Simulation summary

Compound	Symmetry	Theory	Result
Ag2 Ba1 In4	Cmmm	r2SCAN	electrons per atom (filled shells, Ba 5p) 6.0; band centre from the Fermi level (filled shells, Ba 5p) -13.99 eV; electrons per atom (filled shells, Ag 4d) 9.8; band centre from the Fermi level (filled shells, Ag 4d) -5.00 eV; electrons per atom (filled shells, In 5s) 1.3; band centre from the Fermi level (filled shells, In 5s) -4.93 eV
In1 Lu2	P6₃/mmc	r2SCAN	field gradient Vzz (In) 1.59 ×10²¹ V/m²; field gradient's asymmetry (In) 0.00; quadrupole coupling size (In) 29.6 MHz; highest NQR line (In) 4.94 MHz
Fe2 Sc2 Ta1	Cmmm	r2SCAN	states at Fermi level with spin-orbit coupling 0.61 per eV per atom; cohesive energy with spin-orbit coupling 4.92 eV/atom
F6 Ga1 Li1 Zn1	P4₂nm	r2SCAN	energy above hull 0.0 meV/atom; cohesive energy 4.13 eV/atom; density 4.41 g/cm³